clean Cu(100) single-crystal surface, ordered monolayer of the phosphonic acid C4H11O3P (R-PO(OH)2 → RPO3H* + ½ H2, R = butyl), 4.51 molecules per nm², 2 per cell by rev-vdW-DF2 (remark: this kind of calculation missed its lab check) -> SAM thickness (uncoated surface's top atom to molecules' top atom, H atoms excluded) 7.2 Å